Computed values

DFT-r2SCAN predicts that monoclinic Y5O7 in C2/m, #12 (+1.5% axial strain in the [010] direction) has a longest center-to-vertex distance in the Y coordination polyhedron of 2.528 Å and a mean ε_trans of -0.341 %. DFT-r2SCAN predicts that monoclinic Y6As5S in C2/m, #12 (+1% isotropic strain within the (001) plane) has a longest center-to-vertex distance in the Y coordination polyhedron of 2.912 Å and a strain perpendicular to the (001) plane of -0.732 %. DFT-r2SCAN gives Y2In4O9 in Cm (-1% biaxial strain in the (001) plane) a longest center-to-vertex distance in the Y coordination polyhedron of 2.526 Å and a strain perpendicular to the (001) plane of 0.745 %. DFT-r2SCAN predicts that orthorhombic YNiCu in Pmma, #51 has a longest center-to-vertex distance in the Y coordination polyhedron of 3.131 Å.